Calculations on the reaction SiH2I2* → SiH2I* + I* on Ni/Si-terminated NiSi(111) precovered with 1.9 dmap per nm² (1.54 nm² cell, dmap: 1-dimethylamino-2-propoxide) with harmonic transition-state theory on rev-vdW-DF2 (remark: this method missed its lab check on clean surfaces' barriers; the layer has a lower arrangement that the search missed) yield a log10 of the forward rate coefficient in s⁻¹ at 200 °C of 10.2, a log10 of the forward rate coefficient in s⁻¹ at 300 °C of 10.6, a log10 of the forward rate coefficient in s⁻¹ at 400 °C of 10.8, a log10 of the reverse rate coefficient in s⁻¹ per surface site at 300 °C, for unit coverages of the reacting species of -2.0 and a common logarithm of the reaction probability per surface collision from the gas phase at 300 °C, layer blocking not included of 0.0.
With harmonic transition-state theory on optB88-vdW//rev-vdW-DF2, we obtain for SiH3Cl* dissociation to SiH3* + Cl* on the (10-12) face of Si-terminated TaSi2 carrying 7.9 CH3 per nm² (cell cross-section 1.53 nm^2) (remark: the same calculation in rev-vdW-DF2 missed its lab check on clean surfaces' barriers; the surface itself rearranges; an adsorbed state may be short-lived; it may split as it lands; the layer has a lower arrangement that the search missed; the barrier may be far too high, as the path may not begin at the reactant's lowest pose; the saddle has no imaginary mode on a rigid slab; further bonds break past the saddle) a log10 of the forward rate coefficient in s⁻¹ at 200 °C of 3.1, a log10 of the forward rate coefficient in s⁻¹ at 300 °C of 4.7 and a log10 of the forward rate coefficient in s⁻¹ at 400 °C of 5.9.
Calculations on the reaction cyclo[CCCH2CH2CCCH2CH]* + O* → cyclo[CCCH2CH2CCCHCH]* + OH* on Ir(100) with harmonic transition-state theory on optB88-vdW//rev-vdW-DF2 (remark: the same calculation in rev-vdW-DF2 missed its lab check on barriers) yield a log10 k_fwd (s⁻¹ per site, unit coverages) at 200 °C of 3.8, a log10 k_fwd (s⁻¹ per site, unit coverages) at 300 °C of 5.5, a log10 k_fwd (s⁻¹ per site, unit coverages) at 400 °C of 6.6 and a log10 of the reverse rate coefficient in s⁻¹ per surface site at 300 °C, for unit coverages of the reacting species of 4.1.
Calculations on CH2CC* → CHCC* + H* on the Al-terminated NiAl(100) surface with harmonic transition-state theory on r2SCAN+rVV10//rev-vdW-DF2 (remark: the same calculation in rev-vdW-DF2 missed its lab check on barriers) yield a log10 of the forward rate coefficient in s⁻¹ at 200 °C of -1.5, a log10 of the forward rate coefficient in s⁻¹ at 300 °C of 1.2, a log10 of the forward rate coefficient in s⁻¹ at 400 °C of 3.1 and a log10 of the reverse rate coefficient in s⁻¹ per surface site at 300 °C, for unit coverages of the reacting species of -1.1.